Simulation summary

Crystal & Space group & Case & Functional & Computed E_gap [eV] & measured \\
\hline
monoclinic AlGaIn2P4 & Cm, #8 & under biaxial strain of -3.6% in the (100) plane & GW (G0W0 from HSE06) & 1.64 & unstrained Al0.25Ga0.25In0.5P (alloy, F-43m): band gap = 2.25 eV (disordered alloy, at direct-indirect crossover composition) \\
monoclinic NbOBr2I & C2/m, #12 & - & HSE06+D3(BJ) & 1.62 & - \\